BeGeP2 (I-42d), +3% uniaxial strain along [001] by PBEsol => average lateral strain -0.758 %
TiIrO4 (Cmmm), -2% uniaxial strain along [001] by MACE-MPA-0 (machine-learned potential) => average volume per atom 11.0 A^3/atom
triclinic BaCoP2O7 (P-1) by r²SCAN => magnetic moment per atom 0.27 μ_B/atom
tetragonal ordered Mn3Sn0.5Ge0.5 (P4/mmm) by PBE (remark: not the ground state) => lattice parameter along the a axis 5.440 Å, cell parameter along the c axis 3.582 Å, mass density 8.160 g/cm³, mean NN distance 2.597 Å, shortest Sn nearest-neighbour distance 2.693 Å, maximum distance from Sn to its first-shell neighbors 2.720 Å
trigonal Ge3S2Se (P-3m1) by LDA => second-order elastic constant C44 77.90 GPa, VRH Poisson's ratio 0.208, polycrystalline P-wave velocity 5.389 km s⁻¹, transverse wave speed c_T in a polycrystalline solid 3.273 km s⁻¹, Debye temperature from elastic constants 396.9 K
rhombohedral Mg2PCl (R3m) by PET-OMat-S+D3(BJ) (machine-learned potential) => formation energy from the elements -0.91 eV atom⁻¹
hexagonal ordered InGa0.5Al0.5S3 (P-6m2) by PBEsol => average volume per atom 20.6 A^3/atom
zincblende Si0.5Ge0.5, -1.6% biaxial strain in the (110) plane by PBEsol => mass density 4.034 g/cm³, mean NN distance 2.371 Å, shortest Ge nearest-neighbour distance 2.371 Å, maximum distance from Ge to its first-shell neighbors 2.388 Å, perpendicular strain ε_⊥ along the (110) normal 0.822 %